compound & space group & case & theory & remark & highest zone-center phonon [cm⁻¹] \\
\hline
Zr₂AuZn & I4/mmm, no. 139 & - & GGA-PBEsol & without LO-TO splitting & 220 \\
BeHg₂Zn₂S₅ & R3m, no. 160 & - & PET-MAD-S 1.6 (machine-learned potential) & without LO-TO splitting & 617 \\
CaScSeS & R3m & - & HSE12s & without LO-TO splitting & 301 \\
Ag₂Cu₃Al₂ & C2/m, no. 12 & uniaxial strain ∥ [001]: -3%, transverse dimensions constant & GGA-PBEsol & without LO-TO splitting & 299 \\
In4P2AsSb & P3m1 & - & PET-OMat-S (machine-learned potential) & without LO-TO splitting & 295 \\
Mo3Se3S2Te & P1 & on the lattice of Hf3Se3S2Te & r2SCAN+rVV10 & without LO-TO splitting & 445 \\
Rh₂NiSb & I4/mmm, no. 139 & - & HISS & without LO-TO splitting & 230 \\
Ta₂AlC MAX phase & P6₃/mmc, no. 194 & (112̄0) biaxial strain, ε = -2% & HSE & without LO-TO splitting & 730 \\
RbO2Cl & Cmcm & +5.4% shear strain between [001] and [100] & PBEsol+D3(BJ) & without LO-TO splitting & 824 \\
ZnAlAsSe & R3m, no. 160 & - & GGA-PBEsol & without LO-TO splitting & 365 \\
Sr₂Au₂ZnSi₅ & Amm2, no. 38 & -1% strain applied along the [100] axis & r²SCAN & without LO-TO splitting & 350 \\
Ga2SnTe & I-42d & - & LDA & without LO-TO splitting & 248 \\
Mn₂VAl₃ & P4/mmm, no. 123 & - & r²SCAN & without LO-TO splitting & 337 \\
Hg4S2SeTe & I-42m & - & Stillinger-Weber (force field) & without LO-TO splitting & 335 \\
Ca3Hf2O7 & I4/mmm & - & HSE & without LO-TO splitting & 796 \\
KGaSe₂ & C2/c, no. 15 & (001) biaxial strain, ε = +1.6% & r²SCAN & without LO-TO splitting & 285 \\
pyrochlore-type scandium disilicate & - & external pressure of 2 GPa & HSE & without LO-TO splitting & 897 \\
Hf₃RuIn₂ & P4/mmm, no. 123 & - & GGA-PBEsol & without LO-TO splitting & 167 \\
Sn₂PbGeSe₈ & P2/m, no. 10 & [100]–[010] shear strain: +4.5% & rVV10 & without LO-TO splitting & 182 \\
Ag₂HgSbTe₄ & I4̄2m, no. 121 & - & GGA-PBEsol & without LO-TO splitting & 152 \\
Ca₂In₂S₅ & P3̄m1, no. 164 & - & HSE06+D3 & without LO-TO splitting & 424 \\
CuGeNS & P6₃mc, no. 186 & - & BEEF-vdW & without LO-TO splitting & 1003 \\
Ga3GeCN3 & Pm & at 3 GPa & GGA-PBEsol & without LO-TO splitting & 750 \\
RbCu₃TeSe & P3m1, no. 156 & - & WC & without LO-TO splitting & 338 \\
CaSbN & P2₁/m, no. 11 & - & PET-OMAD-S (machine-learned potential) & without LO-TO splitting & 634 \\
ZrVCu & Imma, no. 74 & - & PET-OMat-S (machine-learned potential) & without LO-TO splitting & 275 \\
ordered Sc₀.₅In₀.₅N & Pmn2₁, no. 31 & - & PET-OMAD-S (machine-learned potential) & without LO-TO splitting & 612 \\
CuMnAs & P4/nmm, no. 129 & (001) biaxial strain, ε = -3% & GGA-PBEsol & not the ground state; without LO-TO splitting & 264 \\
RbHI₂ & I4/mcm, no. 140 & lattice fixed to that of CsHI₂ & r²SCAN & without LO-TO splitting & 718 \\
FeCo₂Pd & P4mm, no. 99 & - & PET-OMat-S (machine-learned potential) & without LO-TO splitting & 245 \\
InGa₃AlAs₅ & R3m, no. 160 & - & PET-OMAD-S (machine-learned potential) & without LO-TO splitting & 358 \\
CdZn₄Se₄Te & R3m, no. 160 & - & r²SCAN & without LO-TO splitting & 233 \\